Simulation summary

Ruddlesden-Popper Sr5Ti4O13, (001) film clamped to the lattice of SrRuO3, space group Cc, the ideal Ruddlesden-Popper cell's axes a ≤ b, single domain at 0 K and fixed strain by PBEsol (remark: the same calculation in r2SCAN+rVV10 missed its lab check; functionals disagree on whether it's polar; the cell is polar, so this may be a frozen ferroelectric's response; its symmetry isn't settled) => permittivity between fields of ±1 MV/cm (normal to the film) 48.8, polarization induced by 1 MV/cm (normal to the film, in the stiffer sense) 4.19 μC/cm², energy density stored at 1 MV/cm (normal to the film, in the stiffer sense) 2.09 J/cm³
CoSi (P2$_{1}$3), $\mathrm{Pd_{Si}}$ by r2SCAN (remark: it's magnetic in only some functionals) => relaxation volume (216-site supercell) 8.2 Å³, distance from the defect atom to the nearest Co atom 2.49 Å, Bader charge of the Pd defect atom -0.51 e
amorphous InGaZnO4 (cooled at 270 K/ps), Ga atom (bonded to 5 O at 1.90 to 2.00 Å), defect-free, quenched sample 8 by r²SCAN with semicore states (remark: such values missed their lab check; a learned potential made the glass) => quadrupole coupling C_Q of ⁷¹Ga 17.8 MHz
surface reaction Rh(cyclo[CCHCHCHCH])(cod)(ads) → Rh(cod)(ads) + cyclo[CCHCHCHCH](ads) on Rh(211), cod: 1,5-cyclooctadiene by r²SCAN+rVV10//rev-vdW-DF2 (remark: this method puts whole depositions too far uphill; the slab's lower magnetic state isn't used) => reaction energy (each species adsorbed separately) -0.50 eV
the gas-phase ligand exchange SnCl2 + Si2H6 → SnHCl + SiH3SiH2Cl by transition-state theory with Eckart tunneling on r²SCAN-D4//ωB97X-D3(BJ) (remark: not checked against measurements) => log10 of the rate constant in cm³ molecule⁻¹ s⁻¹ (100 °C, high-pressure limit) -23.8, log10 of the rate constant in cm³ molecule⁻¹ s⁻¹ (200 °C, high-pressure limit) -21.8, log10 of the rate constant in cm³ molecule⁻¹ s⁻¹ (300 °C, high-pressure limit) -20.5, log10 of the rate constant in cm³ molecule⁻¹ s⁻¹ (400 °C, high-pressure limit) -19.6
gaseous MnS⁺, quintet, cation of: manganese monosulfide by r²SCAN-D4//ωB97X-D3(BJ) => electronic energy of the septet relative to the quintet 0.38 eV
polar Pca2₁ phase of Hf$_{0.5}$Zr$_{0.5}$O$_{2}$ with 12.5 cat.% Y and compensating vacancies on 3.12% of O sites, (111)-oriented film, ε = -2% (biaxial), one Hf$_{14}$Zr$_{14}$Y$_{4}$O$_{62}$ special quasirandom structure, monodomain, x1 along the long cell axis, x3 along P referenced to fluorite by PBEsol (remark: not checked against measurements) => elastic constant C44 71 GPa, elastic constant C55 69 GPa, elastic constant C66 98 GPa
4-atom Al nucleus on a Cu(100) substrate, most stable structure located, not reacted with the substrate by RPBE (remark: the same calculation in r2SCAN+rVV10 missed its lab check; a larger cell may hold a lower, longer shape) => binding energy per atom against isolated adatoms (positive if bound) 0.23 eV, energy to detach one atom as an isolated adatom 0.49 eV, energy per atom relative to the bulk metal -0.11 eV, binding energy per atom against free atoms (positive if bound) 3.27 eV, energy to split into adsorbed clusters of 2 and 2 atoms 0.62 eV
bare Si(001)-2×1, band of the antisymmetric deformation of CH3 bonded to Si (2 modes per cell) at the reacting site after the step SiH3CH3(g) → SiH2CH3* + H* (at neighbouring atoms of two dimers in one row (bare Si and bare Ge)), computational cell 2.4 nm² in area by rev-vdW-DF2 (remark: not checked against measurements; the product may have lower forms) => infrared intensity (per cell, field normal to the surface) 0.0 km/mol
RuSi (Pm-3m), in tension along [110], other stresses relaxed by r2SCAN (remark: past the first instability in r2SCAN) => volume change (at 7.5% tensile strain) 3.5 %, volume change (at 10% tensile strain) 5.0 %, volume change (at 12.5% tensile strain) 6.5 %, volume change (at 15% tensile strain) 8.1 %, volume change (at 17.5% tensile strain) 9.8 %, volume change (at 20% tensile strain) 11.6 %
aqueous cleavage of the Ge-O bond of GeH2(GeH3)-OH (a cluster model of germanium) by HF2⁻, plus 3 explicit H2O, etchant conc. 1 M, proceeding associatively by LC-ωPBE-D3(BJ)/SMD//B3LYP-D4 (remark: this method missed its lab check; no saddle was found, so a constrained structure stands in for it) => Gibbs energy of the first transition state relative to the separated reactants (Ge-F forms and H transfer, 25 °C) 55.7 kJ/mol, Gibbs energy of the second transition state relative to the separated reactants (Ge-O breaks, 25 °C) 32.0 kJ/mol
the reaction CCO* → C2* + O* on Mo(110) by r²SCAN+rVV10//rev-vdW-DF2 (remark: the same calculation in rev-vdW-DF2 missed its lab check) => activation barrier from the adsorbed reactant 0.51 eV
C interstitial near the SiO$_{2}$/4H-SiC(1$\bar{1}$00) interface, 0.9 Å into the 4H-SiC from interface 1, bonded to 3 C at charge +2, bonded to 3 C + 1 Si at charge -4 by r2SCAN (remark: one site in one model; includes a wider rearrangement of the stack; the defect moves or rebonds away from this site; the same calculation in HSE06 missed its lab check) => effective correlation energy U (charge +1) 1.19 eV, effective correlation energy U (charge 0) 1.27 eV
4-formula-unit perovskite SrTiO$_{3}$ cell containing 2 Y in place of Ti and 1 vacant O site, lowest in energy of the configurations tested, no applied stress, space group Pm, referred to pseudocubic axes a ≤ b ≤ c by PBEsol (remark: not checked against measurements) => lattice constant a 4.043 Å, lattice constant b 4.047 Å, lattice constant c 4.218 Å, volume per formula unit 69.01 Å³, mean bond angle at the anions that join octahedra 153.1 degrees, largest deviation of a cell angle from 90° 0.2 degrees
polar Pca2₁ phase of ZrO$_{2}$ with 12.5 cat.% B and compensating vacancies on 3.12% of O sites, mechanically free, single Zr$_{28}$B$_{4}$O$_{62}$ SQS, monodomain, long axis as 1, polarization as 3, sign of P taken from the fluorite reference by r²SCAN+rVV10 (remark: the polar phase is strongly distorted) => clamped-ion piezoelectric constant e33 0.44 C/m², internal-strain part of the piezoelectric constant e33 -1.22 C/m², clamped-ion elastic constant C33 446 GPa
m-HfO$_{2}$, $\mathrm{C_{Hf}}$, at the chemical-potential limit giving the lowest formation energy, Δμ(C) = -1.89 eV, Δμ(Hf) = -9.21 eV (elemental references) by r²SCAN with HSE06 band edges (remark: not checked against measurements) => formation energy with Fermi level at valence band top (charge +4) 1.63 eV, formation energy with Fermi level at valence band top (charge +3) 0.92 eV, formation energy with Fermi level at valence band top (charge 0) 2.19 eV, formation energy with Fermi level at valence band top (charge -1) 6.44 eV, formation energy with Fermi level at valence band top (charge -2) 10.49 eV, formation energy with Fermi level at valence band top (charge -3) 15.34 eV
the reaction CH3CH(CH2)NC(CH3)NCH(CH3)CH3* + O* → CH3CH(CH)NC(CH3)NCH(CH3)CH3* + OH* on Co(0001) by optB88-vdW//rev-vdW-DF2 (remark: the same calculation in rev-vdW-DF2 missed its lab check) => activation barrier from the separately adsorbed reactants 1.25 eV
H interstitial defect near the Al$_{2}$O$_{3}$–GaN(0001) interface, 0.6 Å inside the amorphous Al$_{2}$O$_{3}$ from interface 1, where it meets the Ga face (0001) of GaN, charge +1 geometry bonded to 1 O, charge -1 geometry bonded to 1 Al by HSE06 (remark: one site in one model; its depth differs with its charge) => net spin moment (charge state +1) 0.00 μB, length of the H atom's shortest bond, to O (charge state +1) 0.968 Å, intrinsic atomic orbital (IAO) charge of the H atom (charge state +1) 0.41 e
electron-impact fragmentation of SeO$_{2}$F$_{2}$ gas into the cation SeOF$_{2}$⁺ and the atomic anion O⁻ by ωB97M-V//ωB97X-D3(BJ) (remark: not checked against measurements; unsure, as CCSD(T) disagrees) => thermochemical threshold energy at 0 K 12.35 eV
cubic AlP, $\mathrm{Mo_{Al}}$, defect density 1e20 cm-3, +1 charge state, 2 unpaired spins, 300 K, BTE-RTA, electron-phonon scattering not included by r²SCAN + T-matrix and Boltzmann transport (remark: this method missed its lab check on dopants that give free carriers; the defect's scattering is probably a little low; leaves out scattering by the defect's spin or reorientation) => phonon frequency (below which 50% of the heat is carried) 2.8 THz, phonon mean free path (below which 50% of the heat is carried) 91 nm
extra H atom at an interstitial site near the amorphous Hf$_{0.5}$Zr$_{0.5}$O$_{2}$/amorphous SiO$_{2}$ interface, depth of 0.1 Å in amorphous Hf$_{0.5}$Zr$_{0.5}$O$_{2}$ from interface 1, 1 O neighbor(s) in charge state +1, 1 Hf neighbor(s) in charge state -1 by HSE06 (remark: one site in one model; one charge is only metastable; its depth differs with its charge; this method missed its lab check; includes rebonding) => mass-weighted displacement ΔQ between the charge states (+1/0) 5.4 amu^½ Å
Si-substituted perovskite SrHfO$_{3}$ (1 Si on Hf sites per 8 formula units), unstressed R$\bar{3}$ structure, pseudo-cubic axes ordered a ≤ b ≤ c by PBEsol (remark: the same calculation in r2SCAN+rVV10 missed its lab check) => soft-mode frequency along a 71 cm-1, soft-mode frequency along b 71 cm-1, soft-mode frequency along c 71 cm-1, soft-mode share of the ionic permittivity along a 0.17, soft-mode share of the ionic permittivity along b 0.17, soft-mode share of the ionic permittivity along c 0.17
the gas-phase dissociative ionization e⁻ + AlCpCl2 → AlCl2 + Cp⁺ + 2 e⁻ by CCSD(T)//ωB97X-D3(BJ) (remark: not checked against measurements) => thermochemical threshold energy at 0 K 11.82 eV
sinoite (Si$_{2}$N$_{2}$O), $\mathrm{Cu_{Si}}$, minimum-energy configuration at every charge state by r2SCAN (remark: not checked against measurements) => transition level above valence band (-1/-2) 2.42 eV, pressure coefficient of the transition level's height above the valence band (-1/-2) 35 meV/GPa, pressure coefficient of the transition level's depth below the conduction band (-1/-2) 31 meV/GPa